Calculated properties

Crystal  Space group  System  Functional  Formation energy [eV]
Zn5SeS4  I-4  neutral Zn-site vacancy (VZn), Zn-rich  r²SCAN+rVV10  4.34